Computed values

- Bi1 Ge1 Se3 (P3̄1m, No. 162): HSE06+D3 volume 26.3 Å³ per atom
- Ir1 Mo3 (Pm3̄n, No. 223): r²SCAN volume 15.3 Å³ per atom
- Al2TeSe2 (I41md): r2SCAN+rVV10 volume 28.2 Å³ per atom
- Be1 O3 Zn2 (Cc, No. 9): r²SCAN shear modulus 69 GPa, Young's modulus 181 GPa
- Te1 Zn1 (P6₄22, No. 181): G0W0@r2SCAN (with r2SCAN's spin-orbit coupling added) computed least direct gap by G0W0 with spin-orbit coupling 1.44 eV, computed excess of the least direct gap over the band gap by G0W0 with spin-orbit coupling 0.02 eV
- Bi1 Ca1 Cr1 O5 (Pbca, No. 61): r²SCAN volume 14.6 Å³ per atom
- CuHgInTe3 (C2221): r2SCAN+rVV10 shear modulus 18 GPa, Young's modulus 49 GPa
- In1 O1 Ti3 (Cmcm, No. 63): r²SCAN volume 14.9 Å³ per atom